Simulation summary

* TaNbFeOsSb$_2$ (021) surface (Pmm2), no spin: r2SCAN meta-GGA (remark: may be polar) surface formation energy 2.2 J/m^2
* YHF (P4/nmm), spin-orbit: if heavy: phonons alone in r²SCAN, at 300 K resistivity due to phonon scattering at 300 K, calculated with the r2SCAN functional and any correction for spin-orbit interaction 29.53 μΩ·cm, electron mean free path λ at 300 K (r2SCAN, with any SOC correction) 6.9 nm
* GaSiO$_3$ (P-31m): HSE06 hybrid DFT calculated E$_g$ 5.4 eV
* VCo (Pm-3m): r2SCAN meta-GGA modulus of rigidity 103 GPa, Young's modulus 267 GPa
* BiSbB$_3$N$_3$ (P3): rev-vdW-DF2 calculated E$_g$ 0.7 eV
* V6GaSi (Pm-3): r2SCAN meta-GGA modulus of rigidity 76 GPa, Young's modulus 202 GPa
* CsTlBr$_3$ (Fm-3m): r²SCAN+rVV10 magnetization M 0.0 Bohr magnetons per atom
* Be2AsN3 (Imm2): r2SCAN meta-GGA bulk modulus K 206 GPa
* Na3Li3Fe3(PO4)4 (I213): r²SCAN+U, with HSE06's ε∞ max. Gamma-point phonon frequency (incl. LO/TO splitting) 1138 1/cm, Pekar factor 1/ε$_∞$ − 1/ε_0 0.297
* Zn2AuInTe4 (I-42m), temperature: 600, bands: hse06, doping: 19: Boltzmann transport with scattering in proportion to the density of states (r²SCAN's bands fitted to HSE06's, with spin-orbit coupling) Seebeck coefficient at 600 K and an electron concentration of 10¹⁹ cm⁻³ (scattering rate proportional to the DOS) -48 μV/K, thermoelectric power for 10¹⁹ holes/cm³ at 600 K in the DOS scattering model 226 μV/K
* CdSb$_2$ (I4$_1$22), temperature: 600, bands: hse06, carriers: holes, doping: 19: strained cells' levels (r²SCAN, without spin-orbit coupling) hole deformation potential Ξ$_h$ 1.0 eV
* magnesium zirconate (MgZrO$_3$) (R3c): r2SCAN meta-GGA κ$_{lat}$ along the a axis at 300 K from the phonon Boltzmann equation in r2SCAN 10.27 W m⁻¹ K⁻¹, component of the lattice thermal conductivity tensor along b at 300 K (DFT-r2SCAN, BTE) 10.27 W m⁻¹ K⁻¹, κ$_L$ along c at 300 K (r2SCAN-BTE) 11.26 W m⁻¹ K⁻¹, phonon mean free path at 50% cumulative lattice thermal conductivity at 300 K (BTE, r2SCAN) 50.5 nm, isotopically pure average lattice thermal conductivity at 300 K (r2SCAN, BTE) 10.75 W m⁻¹ K⁻¹, relative weight of four-phonon processes in the scattering of heat-conducting phonons at 300 K (r2SCAN Boltzmann transport) 3.3 %
* BeCdAs$_4$ (110) surface (F222): r2SCAN meta-GGA surface formation energy 0.6 J/m^2
* Be$_3$WN$_4$ (120) surface (Pmn2$_1$): r2SCAN meta-GGA surface formation energy 1.1 J/m^2
* FeB-type hafnium monoboride: r2SCAN meta-GGA density ρ 12.17 g/cc, energy above the convex hull of competing phases 14 meV per atom, cohesion energy 7.07 eV/atom, DOS at the Fermi level 0.37 per eV per atom; vs lab value: density 12.19 g/cm³ (orthorhombic, theoretical density)
* anatase titanium dioxide: HSE06 hybrid DFT calculated minimum vertical gap between the valence and conduction bands 4.03 eV, density ρ 3.91 g/cc, energy above the convex hull of competing phases -160 meV per atom; vs lab value: smallest direct gap 3.5 eV (anatase), density 3.9 g/cm³ (anatase)
* KTaO$_2$F (P3$_1$21): r2SCAN meta-GGA atomic volume 13 Å^3/atom
* HfO2 (Pmn21): HSE06 hybrid DFT formation energy from the elements -3.6 eV/atom; vs lab value: HfO2 (phase not stated): formation enthalpy -271.5 kcal/mol (298 K)
* Mg$_2$SeS (110) surface (I-42d): r2SCAN meta-GGA surface formation energy 0.6 J/m^2
* Ra$_2$Pd$_2$Au (Cmmm): r2SCAN meta-GGA magnetization M 0.0 Bohr magnetons per atom
* MnCo$_4$In$_{11}$ (P2/m): r2SCAN meta-GGA density ρ 8.02 g/cc, energy above the convex hull of competing phases 25 meV per atom, cohesion energy 3.04 eV/atom, DOS at the Fermi level 0.32 per eV per atom
* Li$_2$BeSiS$_4$ (P-42c): HSE06 hybrid DFT magnetization M 0.0 Bohr magnetons per atom
* NaNiSbO$_4$ (Pmc2$_1$): a learned potential, quasi-harmonic to first order, on a structure that the potential relaxed and DFT didn't MLIP-predicted CLTE at T = 300 K, averaged over the three axes 10.5 ×10⁻⁶ K⁻¹, mean α$_L$ (ML potential, 300–1000 K) 12.1 ×10⁻⁶ K⁻¹, MLIP-predicted mode-averaged Gruneisen parameter at T = 300 K 1.36, thermal pressure coefficient αK_T at 300 K (MLIP) 3.96 MPa/K, a-axis CTE at 300 K (MLIP) 7.2 ×10⁻⁶ K⁻¹, α$_b$ (300 K, MLIP) 9.7 ×10⁻⁶ K⁻¹
* Fe14CoAl (Cmmm), (110) surface: r2SCAN meta-GGA surface formation energy 2.6 J/m^2